First-principles data

r²SCAN+rVV10 gives Mg17OsS18 [Pmmm] a bulk modulus of 85 GPa.
r²SCAN+U predicts that Mg8Ni15PtO24 [Cmm2] has a bulk modulus of 191 GPa.
r²SCAN predicts that NaBaZrSbO6 [R3] has a bulk modulus of 150 GPa.
r²SCAN gives NaSc7Ta4WC9F6 [Cm] a bulk modulus of 90 GPa.
r²SCAN predicts that CsRh3O6 [P-4] has a bulk modulus of 95 GPa.
r²SCAN predicts that Sc4Hf3Zr2C6N2HF [R3m] has a bulk modulus of 182 GPa.
r²SCAN predicts that CrFe2Pt4 [I4/mmm] has a bulk modulus of 206 GPa.
r²SCAN predicts that Pt7Ag9Ga2 [P3m1] has a bulk modulus of 141 GPa.
r²SCAN gives Sr3Pd4H12 [Im-3m] a bulk modulus of 86 GPa.
r²SCAN+rVV10 predicts that NaSnN [P63mc] has a bulk modulus of 62 GPa.
r²SCAN predicts that CuReN2 [P-6m2] has a bulk modulus of 273 GPa.
r²SCAN predicts that Nd2Ru2Al2B [I4/mmm] has a bulk modulus of 106 GPa.
r²SCAN+rVV10 predicts that rock-salt hafnium monocarbide [Fm-3m] has a bulk modulus of 250 GPa. Experimentally, it has a bulk modulus of 241 GPa (298 K).
r²SCAN+U gives LiMg5NiScO8 [P4/mmm] a bulk modulus of 169 GPa.
r²SCAN+rVV10 gives Li2BaSnS4 [I-42m] a bulk modulus of 42 GPa.
r²SCAN predicts that Mo3Si4 [I4/mmm] has a bulk modulus of 227 GPa.
r²SCAN+rVV10 gives Mg9Sb2AsN3 [P-3m1] a bulk modulus of 90 GPa.
r²SCAN predicts that ReTcC [P63mc] has a bulk modulus of 394 GPa.
LDA gives osmium digermanide [C2/m] a bulk modulus of 190 GPa.
r²SCAN predicts that Li18Cd11Sn9SbHS39 [P1] has a bulk modulus of 37 GPa.
r²SCAN gives Ni4Mn4Ti7TaO24 [R3] a bulk modulus of 183 GPa.
r²SCAN predicts that RbKHf4Sb4ON [P2/m] has a bulk modulus of 57 GPa.
r²SCAN gives SiC [P21] a bulk modulus of 221 GPa. In experiments on SiC (phase not stated), the bulk modulus is 224 GPa.
r²SCAN predicts that CuSi2P3 [Cc] has a bulk modulus of 105 GPa.